Computed values

CH4N2Te in P21/c by HSE06+D3 => volume 15.0 Å³ per atom
MnHfSb2 in No. 164 by r²SCAN => elastic constant C12 43.46 GPa, elastic constant C13 49.02 GPa, elastic constant C33 111.7 GPa, elastic constant C44 67.60 GPa, largest spin moment on one atom 4.151 μB, Poisson's ratio (Hill average) 0.242
CoPt6Sn in P4/mmm, +1% biaxial strain in the (001) plane by PBEsol => net magnetic moment 0.44 μB per atom
Ti2MoGe2Si4 in No. 21, (100) biaxial strain, ε = -0.75% by PBEsol => density of states within about 0.2 eV of the Fermi level 0.293 states/eV per atom, energy relative to the unstrained cell 2.157 meV/atom, mean in-plane stress, positive in tension -3.295 GPa
ordered Hf0.25Ti0.75Se2 in No. 12, P = 2 GPa by PBEsol => density of states within about 0.4 eV of the Fermi level 0.306 states/eV per atom
Cr5Se4 in I4/m by PBEsol => formation energy -0.26 eV per atom
Co5SnAs2 in Immm by MACE-MPA-0 (machine-learned potential) => lowest optical phonon at the zone centre (negative if imaginary) 51.50 cm⁻¹
C8H14O4 in No. 1, P = 0.5 GPa by SOGGA11 (remark: doubtful) => hole mass (harmonic mean over directions) 5.925 m_e